Q: What does DFT-PBE give for trigonal Al6SbAs5 [P31m]?
A: The effective mass of electrons is 0.15 m_0.

Q: What does DFT-r2SCAN give for SrCaZnN2 [Cmcm]?
A: The calculated bandgap energy is 1.2 eV.

Task: estimate the DFT-HSE06 result for the (0001) surface plane of 4H-Ge (20.0 Å film with H-terminated surfaces).
Answer: CBM depth below vacuum 4.0 eV

Q: What does DFT-r2SCAN give for tetragonal AgLiO [I4/mmm]?
A: The mean atomic volume is 13 Å³ per atom.

Task: estimate the DFT-r2SCAN result for the (110) surface plane of cubic BaCl2 [Fm-3m] (d_slab = 10.3 Å).
Answer: CBM depth below vacuum 1.0 eV

Task: estimate the DFT-PBE result for the (11-20) surface plane of rhombohedral ordered Zr0.5Ti0.5C [R-3m] (d_slab = 9.6 Å).
Answer: γ_surf 3.2 J m-2

Task: estimate the r2SCAN+D3(BJ) result for a neutral P vacancy in B6P [R-3m] (28-atom cell, P-rich) (remark: doubtful: it includes the strain energy of another functional's geometry).
Answer: ΔE_f 6.8 eV

Task: estimate the PBE+D3(BJ) result for N substituting for P (next to 4 In) in In3Al3P2Sb4 [P3m1] (1 in 6) (remark: doubtful: it includes the strain energy of another functional's geometry).
Answer: energy of substitution 1.3 eV

Task: estimate the DFT-PBEsol result for InAlS3 [R3c].
Answer: average high-frequency dielectric constant 8.310 and direction-averaged n(0) 2.883

Q: What does DFT-PBE give for the (110) surface plane of cubic BAs (d_slab = 11.9 Å)?
A: The γ_surf is 1.5 J m-2.

Task: estimate the PET-OMat-S (machine-learned potential) result for the (010) surface plane of orthorhombic ordered W0.75Mo0.25 [Cmmm] (d_slab = 4.5 Å).
Answer: γ_surf 2.9 J m-2

Q: What does DFT-PBEsol give for cubic ordered BaZr0.5Ti0.5O3 [Fm-3m]?
A: The heat of formation is -3.3 eV atom⁻¹.

In experiments on NiSi (Pnma), the work function is 4.84 eV.
Q: What does DFT-PBEsol give for the (100) surface plane of MnP-type NiSi [Pnma] (d_slab = 10.3 Å)?
A: The electron work function is 4.9 eV.

Task: estimate the HSEsol result for a nanosheet of Sb2S3 (at an in-plane biaxial strain of -0.5%).
Answer: E_vac − E_VBM 6.1 eV

Q: What does DFT-r2SCAN give for a Mo substitutional on Ti (site 3 of 3) in monoclinic ordered Hf0.25Ti0.75Si0.75Ge0.25 [Pm] (on 1 of 12 sublattice sites)?
A: The near-Fermi-level density of states (DOS, window half-width ≈ 0.4 eV) is 0.391 states/eV per atom.

Task: estimate the DFT-PBEsol result for monoclinic ordered Sn0.5GeSi1.5N4 [C2].
Answer: lattice constant a 9.480 Å, length of lattice vector b 6.801 Å and c 6.641 Å

Task: estimate the DFT-r2SCAN result for the (110) surface plane of orthorhombic Zn3SO2 [Cmc21] (d_slab = 15.3 Å).
Answer: γ_surf 0.7 J m-2

Task: estimate the DFT-PBE result for MnCo3 [Pmmm].
Answer: Poisson's ratio (Hill) 0.243, longitudinal acoustic velocity (polycrystalline average) 6.069 km s⁻¹, transverse acoustic velocity v_T in polycrystalline form 3.538 km s⁻¹ and Debye temperature from elastic constants 529.9 K

Task: estimate the DFT-PBE result for CoCuAl [I4mm].
Answer: mean atomic volume 12 Å³ per atom

Task: estimate the AM05 result for the (110) surface plane of cubic GeNiSi [F-43m] (d_slab = 4.0 Å) (remark: doubtful: it includes the strain energy of another functional's geometry).
Answer: γ_surf 1.3 J m-2

As measured, the (110) surface of InSb (F-43m) has an ionisation energy of 4.77 eV (single crystal, (110) face, photoelectric threshold).
Q: What does DFT-HSE06 give for the (110) surface plane of InSb (d_slab = 9.2 Å)?
A: The E_vac − E_VBM is 4.9 eV.

Task: estimate the DFT (LDA) result for monoclinic Ni2CoFeB4 [Pm] (remark: doubtful: the average over energy may be far from the value at the Fermi level itself, and can even change the other way).
Answer: near-Fermi-level density of states (DOS, window half-width ≈ 0.4 eV) 0.391 states/eV per atom

Task: estimate the r2SCAN+D3(BJ) result for a neutral F interstitial defect in monoclinic ordered Ge0.5Si0.5O2 [C2] (36 atoms per supercell).
Answer: net μ_spin per cell 1 μB and largest local spin magnetic moment μ_spin 0.476 μB

Q: What does optB88-vdW give for a Se substitutional on Cl in tetragonal ZnLi2Cl4 [I41/amd] (on 1 of 16 sublattice sites) (remark: doubtful)?
A: The calculated largest eigenvalue gap in the neighborhood of the Fermi level is 2.518 eV.